{"compound": "Pu2H5", "space_group": "I4_1/amd", "method": "r²SCAN", "DOS at E_F with SOC [per eV per atom]": 0.48}
{"compound": "Sc6Sn2C", "space_group": "Fm-3m", "method": "r²SCAN", "DOS at E_F with SOC [per eV per atom]": 0.90}
{"compound": "Li2Ag3NpS6", "space_group": "C2/m", "method": "r²SCAN", "DOS at E_F with SOC [per eV per atom]": 0.39}
{"compound": "Ta5NbW6", "space_group": "Immm", "method": "r²SCAN", "DOS at E_F with SOC [per eV per atom]": 0.77, "atomisation energy per atom including spin-orbit effects [eV per atom]": 7.54}
{"compound": "CuAuZn4", "space_group": "C2/m", "method": "r²SCAN", "DOS at E_F with SOC [per eV per atom]": 0.21}
{"compound": "Sr2Au4Al3Sn", "space_group": "P-4m2", "method": "r²SCAN", "DOS at E_F with SOC [per eV per atom]": 0.36}
{"compound": "HfCoPt6", "space_group": "P4/mmm", "method": "r²SCAN", "DOS at E_F with SOC [per eV per atom]": 0.74, "atomisation energy per atom including spin-orbit effects [eV per atom]": 5.80}
{"compound": "Ba3SbO6", "space_group": "R-3", "method": "r²SCAN", "DOS at E_F with SOC [per eV per atom]": 0.50}